{"compound": "interstitial H in a non-crystalline In-Ga-Mg mixed oxide (In:Ga:Mg = 1:1:1 by moles of metal)", "system": "defect charge -1, H bridging two In at 1.85 and 1.95 Å, H to nearest O 2.53 Å", "method": "r²SCAN", "remark": "a learned potential made the glass; this method's wavenumbers just missed their lab check", "highest harmonic wavenumber of H [1/cm]": 1428, "Bader charge of the hydrogen atom [e]": -0.42}
{"compound": "H_O in a-InWO (In:W = 14:1)", "system": "H sitting 1.69 Å from the In it is bonded to, first O neighbour of H at 2.49 Å, defect in the -1 charge state", "method": "r²SCAN", "remark": "a learned potential made the glass; this method's wavenumbers just missed their lab check", "highest harmonic wavenumber of H [1/cm]": 1869, "Bader charge of the hydrogen atom [e]": -0.35}